- gas-phase reaction NbF4(OMe) → NbF4 + OMe: a collision-limit estimate on ωB97M(2)//PBE0-D3(BJ) (remark: not checked against measurements) common logarithm of an upper bound on the high-pressure-limit rate constant in s⁻¹ at 200 °C -23.0, common logarithm of an upper bound on the high-pressure-limit rate constant in s⁻¹ at 300 °C -15.6, common logarithm of an upper bound on the high-pressure-limit rate constant in s⁻¹ at 400 °C -10.4
- gas-phase reaction Sn(SiCl3)Cl3 → SnCl3 + SiCl3: a collision-limit estimate on CCSD(T)//PBE0-D3(BJ) (remark: not checked against measurements) common logarithm of an upper bound on the high-pressure-limit rate constant in s⁻¹ at 200 °C -9.0, common logarithm of an upper bound on the high-pressure-limit rate constant in s⁻¹ at 300 °C -3.9, common logarithm of an upper bound on the high-pressure-limit rate constant in s⁻¹ at 400 °C -0.4
- the gas-phase reaction Al(NHtBu)3 → Al(NHtBu)2 + NHtBu: a collision-limit estimate on r2SCAN-D4//PBE0-D3(BJ) (remark: not checked against measurements) common logarithm of an upper bound on the high-pressure-limit rate constant in s⁻¹ at 200 °C -20.9, common logarithm of an upper bound on the high-pressure-limit rate constant in s⁻¹ at 300 °C -13.5, common logarithm of an upper bound on the high-pressure-limit rate constant in s⁻¹ at 400 °C -8.3
- the gas-phase reaction TiCl4(thf) → TiCl4 + THF, thf: tetrahydrofuran: a collision-limit estimate on r2SCAN-D4//PBE0-D3(BJ) (remark: not checked against measurements) common logarithm of an upper bound on the high-pressure-limit rate constant in s⁻¹ at 200 °C 12.4
- gas-phase reaction CuCl(PH3) → CuCl + PH3: a collision-limit estimate on CCSD(T)//PBE0-D3(BJ) (remark: not checked against measurements) common logarithm of an upper bound on the high-pressure-limit rate constant in s⁻¹ at 200 °C -2.4, common logarithm of an upper bound on the high-pressure-limit rate constant in s⁻¹ at 300 °C 1.0, common logarithm of an upper bound on the high-pressure-limit rate constant in s⁻¹ at 400 °C 3.4
- gas-phase reaction Cr(CO)5(N2) → Cr(CO)5 + N2: a collision-limit estimate on ωB97M(2)//PBE0-D3(BJ) (remark: not checked against measurements) common logarithm of an upper bound on the high-pressure-limit rate constant in s⁻¹ at 200 °C 6.7, common logarithm of an upper bound on the high-pressure-limit rate constant in s⁻¹ at 300 °C 8.6, common logarithm of an upper bound on the high-pressure-limit rate constant in s⁻¹ at 400 °C 9.9
- gas-phase reaction RhCp(vtms)(CO) → RhCp(CO) + SiMe3(vinyl), vtms: vinyltrimethylsilane: a collision-limit estimate on r2SCAN-D4//PBE0-D3(BJ) (remark: not checked against measurements; the program warned about an electronic state; a ground state's spin is unsure) common logarithm of an upper bound on the high-pressure-limit rate constant in s⁻¹ at 200 °C -3.1, common logarithm of an upper bound on the high-pressure-limit rate constant in s⁻¹ at 300 °C 1.0, common logarithm of an upper bound on the high-pressure-limit rate constant in s⁻¹ at 400 °C 3.9
- gas-phase reaction Zn(NHtBu)2 → Zn(NHtBu) + NHtBu: a collision-limit estimate on ωB97M-V//PBE0-D3(BJ) (remark: not checked against measurements) common logarithm of an upper bound on the high-pressure-limit rate constant in s⁻¹ at 200 °C -16.4, common logarithm of an upper bound on the high-pressure-limit rate constant in s⁻¹ at 300 °C -10.0, common logarithm of an upper bound on the high-pressure-limit rate constant in s⁻¹ at 400 °C -5.4
- gas-phase reaction WF3Cl3 → WF2Cl3 + F: a collision-limit estimate on ωB97M-V//PBE0-D3(BJ) (remark: not checked against measurements) common logarithm of an upper bound on the high-pressure-limit rate constant in s⁻¹ at 200 °C -24.2, common logarithm of an upper bound on the high-pressure-limit rate constant in s⁻¹ at 300 °C -16.9, common logarithm of an upper bound on the high-pressure-limit rate constant in s⁻¹ at 400 °C -11.8
- gas-phase reaction MnCp(CO)2(py) → MnCp(CO)(py) + CO, py: pyridine: a collision-limit estimate on PBE0-D3(BJ) (remark: not checked against measurements; a ground state's spin is unsure) common logarithm of an upper bound on the high-pressure-limit rate constant in s⁻¹ at 200 °C 2.6, common logarithm of an upper bound on the high-pressure-limit rate constant in s⁻¹ at 300 °C 5.5, common logarithm of an upper bound on the high-pressure-limit rate constant in s⁻¹ at 400 °C 7.6
- gas-phase reaction InPhCl2 → InCl2 + Ph: a collision-limit estimate on CCSD(T)//PBE0-D3(BJ) (remark: not checked against measurements) common logarithm of an upper bound on the high-pressure-limit rate constant in s⁻¹ at 200 °C -14.3, common logarithm of an upper bound on the high-pressure-limit rate constant in s⁻¹ at 300 °C -8.4, common logarithm of an upper bound on the high-pressure-limit rate constant in s⁻¹ at 400 °C -4.2
- the gas-phase reaction HfEtCl3 → HfEtCl2 + Cl: a collision-limit estimate on ωB97M-V//PBE0-D3(BJ) (remark: not checked against measurements) common logarithm of an upper bound on the high-pressure-limit rate constant in s⁻¹ at 200 °C -40.7, common logarithm of an upper bound on the high-pressure-limit rate constant in s⁻¹ at 300 °C -30.6, common logarithm of an upper bound on the high-pressure-limit rate constant in s⁻¹ at 400 °C -23.5
- gas-phase reaction [La(nPr)3]2 → 2 La(nPr)3: a collision-limit estimate on ωB97M(2)//PBE0-D3(BJ) (remark: not checked against measurements) common logarithm of an upper bound on the high-pressure-limit rate constant in s⁻¹ at 200 °C -2.3, common logarithm of an upper bound on the high-pressure-limit rate constant in s⁻¹ at 300 °C 1.5, common logarithm of an upper bound on the high-pressure-limit rate constant in s⁻¹ at 400 °C 4.1
- gas-phase reaction Zr(OMe)4(NH3) → Zr(OMe)4 + NH3: a collision-limit estimate on PBE0-D3(BJ) (remark: not checked against measurements) common logarithm of an upper bound on the high-pressure-limit rate constant in s⁻¹ at 200 °C 10.7, common logarithm of an upper bound on the high-pressure-limit rate constant in s⁻¹ at 300 °C 11.6, common logarithm of an upper bound on the high-pressure-limit rate constant in s⁻¹ at 400 °C 12.3
- gas-phase reaction MoCp2H2 → MoCp2H + H: a collision-limit estimate on ωB97M-V//PBE0-D3(BJ) (remark: not checked against measurements) common logarithm of an upper bound on the high-pressure-limit rate constant in s⁻¹ at 200 °C -13.3, common logarithm of an upper bound on the high-pressure-limit rate constant in s⁻¹ at 300 °C -8.0, common logarithm of an upper bound on the high-pressure-limit rate constant in s⁻¹ at 400 °C -4.3
- gas-phase reaction GeCl3(OtBu) → GeCl2(OtBu) + Cl: a collision-limit estimate on ωB97M-V//PBE0-D3(BJ) (remark: not checked against measurements) common logarithm of an upper bound on the high-pressure-limit rate constant in s⁻¹ at 200 °C -24.1, common logarithm of an upper bound on the high-pressure-limit rate constant in s⁻¹ at 300 °C -16.9, common logarithm of an upper bound on the high-pressure-limit rate constant in s⁻¹ at 400 °C -11.9